Computed values

LDA run on HfO2 (polar orthorhombic, No. 29) doped with Sr and Nb on 3.12% and 6.25% of the cation sites respectively, stress-free, one quasi-random Hf29Nb2SrO64 cell, single domain, axis 1 the long one and 3 along the polarization as counted from fluorite (remark: not checked against measurements) finished: second-order elastic constant C11 = 410 GPa, second-order elastic constant C22 = 403 GPa, second-order elastic constant C33 = 382 GPa, second-order elastic constant C23 = 137 GPa, second-order elastic constant C13 = 130 GPa, second-order elastic constant C12 = 167 GPa
PBEsol run on Ag at the coincidence interface of Mo(110) with Ta-terminated WC-type TaN(0001), one solute atom per 1.05 nm², matched at 15:14 surface cells, rotated by 0.4°, TaN strained by 1.4% and -0.7% (remark: not checked against measurements; an idealized interface, with no sites tried inside the TaN) finished: segregation energy at the most stable site, relative to a substitutional site in bulk Mo (negative = favorable segregation) = -0.52 eV
r2SCAN run on In-Ga-Zn oxide (amorphous, 4:1:1 metal atomic ratio), O atom (bonded to 2 In and 1 Ga at 1.84 to 2.17 Å) (the higher in coupling of 2 such), defect-free, quenched sample 6 (remark: such values missed their lab check; a learned potential made the glass) finished: oxygen-17 quadrupolar coupling C_Q = 5.91 MHz, quadrupolar asymmetry parameter η_Q = 0.31
PBEsol on HSE06 geometries run on alpha-Al2O3 (R-3c), Cr substituting for Al, charge +2, spin 1/2, about C1 symmetry, nucleus: O with 1 Cr at 1.82 Å and 3 Al at 1.92 to 2.07 Å, 1.82 Å from the atom with the most spin (remark: the sign means little, as η is near 1) finished: ¹⁷O quadrupolar coupling constant C_Q = 3.39 MHz
r2SCAN on r2SCAN+rVV10 geometries run on bare diamond(100), with symmetric dimers (2×1), Al atom (in CH2AlCl; bonded to C and Cl, and to C of the surface) of reacted AlMe2Cl (split into CH2AlCl (on C), CH3 (on C) and H (on C)), coverage 0.99 per nm² (remark: other products may be lower) finished: Bader effective charge of aluminum in the ground state = 2.24 e, net Bader charge of the core-ionized aluminum atom, core-hole charge included = 2.18 e, adsorbate Bader electron gain in the core-hole state (overstates charge transfer) = 0.57
RPBE//rev-vdW-DF2 run on CH2OH adsorbed on the Al/Ru termination of RuAl(110) (remark: the same calculation in rev-vdW-DF2 missed its lab check) finished: formation energy w.r.t. CH4(g) + H2O(g) + H2(g) = 1.76 eV
r2SCAN+rVV10//rev-vdW-DF2 run on SiH2I2* → SiHI2* + H* step on Co/Si-terminated CoSi(100) carrying 2.6 preadsorbed acetylacetonate (acac) ligands per nm², 1.56 nm² cell, acac: acetylacetonate (remark: the same calculation in rev-vdW-DF2 missed its lab check on clean surfaces' barriers; the slab's lower magnetic state isn't used; the clean surface's cell may differ in width; the clean surface's value is doubtful) finished: transition-state energy relative to that on the clean surface, both referenced to the gas phase = 1.00 eV
r2SCAN+rVV10 run on perovskite SrTiO3 with 4 Sr replaced by Bi and 4 Ti by Sc in a supercell of 8 formula units, one quasi-random cell, stress-free, space group Cc, pseudocubic axes a ≤ b ≤ c (remark: not checked against measurements; the cell is polar, so this may be a frozen ferroelectric's response; omits the quantum motion that keeps real SrTiO3 non-polar; includes local shifts around the defects) finished: ionic dipole moment per unit volume from formal charges = 47.2 μC/cm²
TASK on r2SCAN geometries run on MgZnO2 (Pmc2₁) with 6.25% W substitution for Zn (1.3×10²¹ cm⁻³), ordered alloy, periodic array of neutral dopants, at the undoped r2SCAN lattice, site symmetry 1, no spin-orbit coupling (remark: not checked against measurements; another form is close in energy, and other methods may prefer it) finished: calculated mean energy of the 2nd-lowest spin-majority impurity band within the band gap above the VB edge = 2.54 eV, calculated E − E_V at the bottom of the second-lowest majority-spin in-gap impurity band = 2.53 eV, calculated upper band edge of the second-lowest majority-spin defect band in the gap, relative to the valence band top = 2.56 eV, fractional occupancy of the second-lowest impurity band in the band gap, majority spin = 100 %, fraction of the second-lowest majority-spin impurity band in the gap localized on W = 67 %, share of the second-lowest majority-spin intragap impurity band carried by the host atoms adjacent to the W dopant = 17 %
HSE06 run on HfO2 (Pca21), Al on Hf's site next to N on O's site, charge +1, spin 1/2, on the O site with 3 Hf at a mean 2.10 Å, about C1 symmetry, nucleus: O with 1 N at 1.41 Å and 2 Hf at 2.15 to 2.27 Å, 1.41 Å from the atom with the most spin (remark: the electron may be partly the host's own) finished: principal component of A(¹⁷O) with the smallest absolute value = 9.11 MHz, principal component of A(¹⁷O) with the second-largest magnitude = 12.8 MHz, ¹⁷O principal hyperfine coupling constant (largest in magnitude) = -45.3 MHz, core-polarisation term of the isotropic ¹⁷O HFCC = 12.7 MHz
HSE06 run on GaP, complex of a vacant Ga site and S substituting for P, charge -1, spin 1/2, about Cs symmetry, nucleus: P with 3 Ga at 2.33 to 2.37 Å, with the most spin, mean of 2 alike (remark: the isotropic part lacks core polarization) finished: ³¹P isotropic hyperfine interaction a_iso = 485 MHz, dipolar ³¹P hyperfine coupling T (A∥ = A_iso + 2T) = 114 MHz
PBEsol ΔSCF on r2SCAN+rVV10 geometries run on non-crystalline SiO2 carrying 4.1 OH per nm² of surface, C atom (in a molecule with no bond to the surface; bonded to H, 2 C and Ru; one of 5 alike) of intact adsorbed RuCpEt(CO)2, coverage 0.69 per nm² (remark: not checked against measurements; one small patch, and a learned potential made the glass; the surface is metastable, as it has a lower form) finished: core-level C 1s binding-energy shift (relative to C bonded to H, 2 C and Ru in gaseous RuCpEt(CO)2) = -0.57 eV